When a substitutional niobium impurity at the titanium site (Nb_Ti) (site 2 of 2) in orthorhombic Ti3GaO (Cmcm, no. 63) (1 in every 18 substituted) is calculated with r2SCAN, the substitution energy is 0.80 eV.
We ran MACE-MPA-0 (machine-learned potential) on Au substituting for Pd (next to 4 La and 8 Pd) in LaPd6Bi (P4/mmm) (1 in 24) and found that its substitution energy is 0.23 eV.